Simulation summary

YScIn2N4 (yttrium scandium indium nitride) (space group Fmmm), uniaxial strain ε = +3% along [010] / GGA-PBE / maximum first-shell bond length around nitrogen 2.590 Å / average transverse strain -0.768 %
aluminium nitride (space group P-6m2) / r²SCAN (remark: doubtful: it includes the strain energy of another functional's geometry) / energy difference ΔE with respect to the zincblende phase 837.0 meV/atom